[r²SCAN] Pb2Pd [No. 225]: formation energy = -0.2 eV per atom
[an independent-particle absorption spectrum (r2SCAN, shifted to HSE06's gap)] Mo3Se2S4 [Amm2], gap: HSE06, wavelength: 589, thickness: 500: calculated height of the onset of absorption above the band gap = 0.16 eV, refractive index at 589 nm = 3.94, birefringence at 589 nm = 1.682
[GGA-PBEsol] GaGeLaRu2 [No. 107]: resistivity at 300 K = 53 μΩ cm
[r2SCAN+rVV10] CsIn3 [P63/mmc]: net magnetic moment = 0.0 μB per atom
[at 0 K, r2SCAN] AgAlSiTe4 [No. 82]: largest clamped Pockels coefficient r = 5.93 pm/V, clamped n³r in the best direction = 128.5 pm/V, largest clamped n³r over the permittivity along the field = 13.34 pm/V
[r²SCAN] B4Be2C2Ti3 [No. 164]: formation energy = -0.8 eV per atom
[HSE] Na2O7SrTa2 [No. 139]: calculated least direct gap = 4.29 eV
[r²SCAN] CILa2 [No. 194]: resistivity at 300 K = 80 μΩ cm